Task: estimate the r²SCAN result for hexagonal BaTiSe3 (ε_[0001] = -1%, uniaxial).
Answer: E(ε) − E(0) 0.883 meV/atom and uniaxial normal stress (compression negative) -0.905 GPa

Task: estimate the HSE result for UReB3 in P63/mmc (ε_[11-20] = +2.4%, uniaxial).
Answer: E(ε) − E(0) 10.95 meV/atom and uniaxial normal stress (compression negative) 12.72 GPa

Task: estimate the SOGGA result for InGaO3 II (+0.75% [1-100]/[0001] shear strain).
Answer: E(ε) − E(0) 0.189 meV/atom and shearing stress (τ) 0.695 GPa

Task: estimate the SevenNet-0 (machine-learned potential) result for Ti5C2N3 in Immm (+3% biaxial strain in the (001) plane).
Answer: E(ε) − E(0) 27.51 meV/atom and mean in-plane stress σ∥ (positive = tensile) 14.34 GPa

Task: estimate the HSE result for orthorhombic KNbO3 (+4.5% [001]/[100] shear strain).
Answer: E(ε) − E(0) 7.059 meV/atom and shearing stress (τ) 3.994 GPa

Task: estimate the GGA-PBEsol result for In3GaAs2Sb2 in Fmm2 (-1.5% biaxial strain in the (001) plane).
Answer: E(ε) − E(0) 3.523 meV/atom and mean in-plane stress σ∥ (positive = tensile) -1.154 GPa

Task: estimate the GGA-PBEsol result for Al4Se4TeS in Pmm2 (biaxially strained by +1.5% in the (100) plane).
Answer: E(ε) − E(0) 2.116 meV/atom and mean in-plane stress σ∥ (positive = tensile) 0.870 GPa

Q: What does MACE-MPA-0 (machine-learned potential) give for NbW2CN2 in Amm2 (ε_[100] = -3%, uniaxial)?
A: The E(ε) − E(0) is 17.16 meV/atom and the uniaxial normal stress (compression negative) is -17.36 GPa.

Task: estimate the WC result for CdHg2S2Se in R3m (biaxially strained by -1.5% in the (0001) plane).
Answer: E(ε) − E(0) 3.267 meV/atom and mean in-plane stress σ∥ (positive = tensile) -1.292 GPa

Task: estimate the vdW-DF3-opt2 result for SrPbGe2O6 in Fm-3m (uniaxial ε_[111] = +1.5%, ε⊥ = 0).
Answer: E(ε) − E(0) 2.649 meV/atom and uniaxial normal stress (compression negative) 5.176 GPa

Task: estimate the r²SCAN result for Al4CO4 in Cmc21 (+2% biaxial (001) strain at constant perpendicular cell length) (remark: doubtful: two programs disagree under PBEsol).
Answer: E(ε) − E(0) 9.782 meV/atom

Task: estimate the DFT-LDA result for Hg4ZnSe2Te3 in R3m (+4.5% [0001]/[1-100] shear strain).
Answer: E(ε) − E(0) 2.467 meV/atom and shearing stress (τ) 0.573 GPa

Q: What does GFN1-xTB (tight binding) give for In2Al3P5 in R3m (biaxially strained by +1.5% in the (10-10) plane)?
A: The E(ε) − E(0) is 3.887 meV/atom and the mean in-plane stress σ∥ (positive = tensile) is 1.783 GPa.

Task: estimate the MEAM (force field) result for FeCo2Ni in I-4m2 (biaxially strained by +0.8% in the (001) plane).
Answer: E(ε) − E(0) 1.163 meV/atom and mean in-plane stress σ∥ (positive = tensile) 2.021 GPa

Task: estimate the MEAM (force field) result for CuZr in Pm-3m (ε_[111] = +3%, uniaxial).
Answer: E(ε) − E(0) 7.449 meV/atom and uniaxial normal stress (compression negative) 4.436 GPa

Q: What does PET-OMat-S (machine-learned potential) give for NaGaTe2 in P-4m2 (+1% biaxial strain in the (001) plane, other dimensions held)?
A: The E(ε) − E(0) is 1.219 meV/atom and the mean in-plane stress σ∥ (positive = tensile) is 0.537 GPa.